Calculations on MgNiO2 (Pmmm, #47) (ε_[001] = -1.5%, uniaxial) with HSE06 hybrid DFT yield a longest Mg–neighbour distance in the first coordination sphere of 2.100 Å and an average transverse strain of 0.359 %.

Calculations on Mg2Hf2AsP3 (Pm, #6) (under 3 GPa) with r2SCAN meta-GGA yield a longest Mg–neighbour distance in the first coordination sphere of 2.683 Å and a change in cell volume of -3.018 %.

With HSE06 hybrid DFT, we obtain for Sr5MgS6 (C2/m, #12) (ε_[010] = -2.4%, uniaxial) a longest Mg–neighbour distance in the first coordination sphere of 2.809 Å and an average transverse strain of 0.614 %.

With r2SCAN meta-GGA, we obtain for MgHfSiO5 (Cc, #9) (under 8 GPa) a longest Mg–neighbour distance in the first coordination sphere of 2.090 Å and a change in cell volume of -6.046 %.

With r2SCAN meta-GGA, we obtain for BaMg2O3 (Immm, #71) a longest Mg–neighbour distance in the first coordination sphere of 2.100 Å.

Calculations on MgCd2SeSTe (Cm) (+2% biaxial strain in the (001) plane) with HSE06 hybrid DFT yield a longest Mg–neighbour distance in the first coordination sphere of 2.780 Å and a lattice strain perpendicular to the (001) planes of -2.375 %.

Calculations on MgB2C2 (Pnnm, #58) (under 20 GPa) with r2SCAN meta-GGA yield a longest Mg–neighbour distance in the first coordination sphere of 2.364 Å and a change in cell volume of -12.15 %.

Calculations on Mg2V2O7 (C2/m, #12) (ε_biax = -0.5% in the (100) plane) with r2SCAN meta-GGA yield a longest Mg–neighbour distance in the first coordination sphere of 2.190 Å and a lattice strain perpendicular to the (100) planes of 0.590 %.

With r2SCAN meta-GGA, we obtain for CaIrO3-type MgSiO3 a longest Mg–neighbour distance in the first coordination sphere of 2.282 Å.

With HSE06 hybrid DFT, we obtain for Mg2Zn3CdS2Se4 (P1, #1) (ε_biax = -3% in the (100) plane) a longest Mg–neighbour distance in the first coordination sphere of 2.558 Å and a lattice strain perpendicular to the (100) planes of 2.231 %.

With HSE06 hybrid DFT, we obtain for Mg2Cd2HgSeTe4 (Cm, #8) (ε_biax = -1% in the (010) plane) a longest Mg–neighbour distance in the first coordination sphere of 2.793 Å and a lattice strain perpendicular to the (010) planes of 0.921 %.

Calculations on MgCd2Te3 (Cmc21, #36) (ε_[001] = -2.25%, uniaxial) with r2SCAN meta-GGA yield a longest Mg–neighbour distance in the first coordination sphere of 2.792 Å and an average transverse strain of 0.673 %.